DFT results

Within r2SCAN+SOC, the (10-11) surface of Ta6V7 (R-3m) (4.3 Å film) is found to have an electronic density of states near the Fermi level (within about 0.2 eV) of 1.494 states/eV per atom.